First-principles data

GFN1-xTB (tight binding) predicts that Al4P3As (space group Amm2) has a bulk modulus of 70 GPa.

PBEsol gives MoFe2Rh (space group I4/mmm) a bulk modulus of 142 GPa.

r2SCAN gives NbPt2 (space group I4/mmm) a bulk modulus of 256 GPa.

r2SCAN gives YScP2 (space group P4/mmm) a bulk modulus of 94 GPa.

MACE-MPA-0 (machine-learned potential) gives MnRu3Sn8 (space group P422) a bulk modulus of 104 GPa.

PET-MAD-S 1.6 (machine-learned potential) gives HfTi2Pt4As4 (space group I-42m) a bulk modulus of 130 GPa.

PBEsol gives BaPd2Al (space group P6_3/mmc) a bulk modulus of 59 GPa.

PET-OMAD-S (machine-learned potential) gives HgPb2Cl4 (space group C2/m) a bulk modulus of 9 GPa.

PBEsol gives Ti2AuC MAX phase a bulk modulus of 176 GPa.

PBEsol predicts that Na2AlInH8 (space group Amm2) has a bulk modulus of 14 GPa.

PET-OMat-S (machine-learned potential) gives Ge6S2Se3Te (space group C2/m) a bulk modulus of 33 GPa.

MACE-MPA-0 (machine-learned potential) predicts that Cs2K2AuCl3 (space group P4/mmm) has a bulk modulus of 13 GPa.

PET-OMAD-S (machine-learned potential) gives Ru2IrCuAl2 (space group F222) a bulk modulus of 207 GPa.

PBEsol predicts that CsRbK2Cd4As4 (space group C2/m) has a bulk modulus of 28 GPa.

PBEsol predicts that K2Tl3InCl6 (space group C2) has a bulk modulus of 22 GPa.

rVV10 predicts that InGa3Te4I4 (space group P1) has a bulk modulus of 18 GPa.